DFT results

DFT-HSE06 run on AuBiSr in #186, neutral Bi-site vacancy, 24-atom cell (remark: doubtful) finished: net μ_spin per cell = 0.000 μ_B, largest local magnetic moment (spin contribution) = 0.000 μ_B
DFT-PBEsol run on Al3CoTi2 in #194 finished: density of states within about 0.4 eV of the Fermi energy = 0.969 states/eV per atom, spin polarization around the Fermi energy = 2.48 %, G_H = 100.2 GPa, isotropic Young's modulus in the Voigt–Reuss–Hill (VRH) scheme = 242.2 GPa, elastic tensor component C11 = 261.5 GPa, elastic tensor component C12 = 66.37 GPa
DFT-PBEsol run on AlF5Mn in #63, Li on the Mn site, 1 in 6 finished: net μ_spin per cell = 24 μ_B, largest local magnetic moment (spin contribution) = 4.149 μ_B
DFT-PBEsol run on bismuth tantalate (BiTaO4) in #30, neutral Ta-site vacancy, 24-atom cell, from the pure elements finished: defect formation enthalpy ΔH_f = 14.11 eV
CHGNet 0.3.0 (machine-learned potential) run on NiWO4 in P21/c, (001) surface, 10.0 Å film finished: specific surface energy = 0.71 J/m2
DFT (LDA) run on SSeZr in #31, sheet, 3 layers (remark: doubtful) finished: conduction band minimum below the vacuum level = 5.46 eV
HSEsol run on CuGe2As3 in Cc, (010) surface, 11.9 Å film finished: ionization potential (IP) = 4.76 eV
MACE-MPA-0 (machine-learned potential) run on Bi3NiPt in #11 finished: formation energy from the elements = -0.14 eV per atom
PET-OMat-S (machine-learned potential) run on GeMoSi in #123 finished: elastic tensor component C44 = 146.3 GPa, Poisson's ratio (Voigt–Reuss–Hill average) = 0.184, longitudinal sound velocity v_l (polycrystalline) = 6.963 km/s, transverse elastic wave velocity in the polycrystal = 4.335 km/s, elastic Debye temperature θ_D = 584.1 K
DFT-HSE06 run on Cu2CdSiSe3Te in Cm, (010) surface, 12.3 Å film finished: conduction band minimum below the vacuum level = 3.95 eV
HISS run on AlInZr2 in #123, (110) face, 4.3 Å film finished: calculated E_g = 0.00 eV
DFT-PBEsol run on Al8Ru in #139 (remark: doubtful: the cell is unstable against strain in DFT) finished: elastic tensor component C11 = 107.3 GPa, elastic tensor component C12 = 125.2 GPa, elastic tensor component C13 = 86.69 GPa, elastic tensor component C33 = 155.1 GPa, elastic tensor component C44 = 15.20 GPa
AM05 run on AlFe4Hf in #216, Zr on the Hf site, 1 in 4 finished: density of states within about 0.4 eV of the Fermi energy = 0.817 states/eV per atom, spin polarization around the Fermi energy = -0.66 %, net μ_spin per cell = 24.63 μ_B, largest local magnetic moment (spin contribution) = 1.697 μ_B
PBEsol+DMFT run on Ge2LaPdSi, (100) film, about 11 Å thick (on the ordered crystal's own axes) finished: largest paramagnetic-state d-shell local moment at long times = 0.012 μ_B, largest equal-time local magnetic moment of any d shell = 0.782 μ_B, quasiparticle mass enhancement = 1.004
WC run on Cu3Zr in #194, (0001) face, 4.2 Å film (remark: doubtful: it includes the strain energy of another functional's geometry) finished: specific surface energy = 2.07 J/m2
DFT-PBEsol run on CuFe2Ga3 in #123 finished: density of states within about 0.4 eV of the Fermi energy = 0.859 states/eV per atom, spin polarization around the Fermi energy = -33.49 %, largest local magnetic moment (spin contribution) = 0.431 μ_B
r2SCAN+SOC run on Cu3Ga3HfTi2 in #38 finished: volume per atom = 14.9 Å^3/atom
GFN1-xTB (tight binding) run on Ag2HgBr4 in Fmm2 finished: volume per atom = 34.4 Å^3/atom
optPBE-vdW run on Pb3S2Se in Immm, (100) surface, 8.4 Å film finished: ionization potential (IP) = 4.77 eV
DFT-r2SCAN run on Cu3Sr in #166, (11-20) face, 6.2 Å film finished: workfunction = 3.47 eV
BEEF-vdW run on Sr2CoReO6 in P21/c, (010) surface, 11.0 Å film (remark: not the ground state; doubtful: it includes the strain energy of another functional's geometry) finished: specific surface energy = 1.06 J/m2
optB88-vdW run on BiHfSbZr, (11-20) film, about 10 Å thick, with Sn for the outermost Bi finished: calculated E_g = 0.00 eV
r2SCAN+D3(BJ) run on scrutinyite-type tin dioxide, Re on the Sn site, 1 in 8 finished: net μ_spin per cell = 3 μ_B
rVV10 run on 4H-SnS2 in P63mc, Zn substituting for Sn, 1 in 8 finished: energy of substitution = 1.76 eV